Calculated properties

Task: estimate the r2SCAN+U result for a random solid solution of SrNb0.25V0.75O3 [#221].
Answer: volume 12.0 Å³ per atom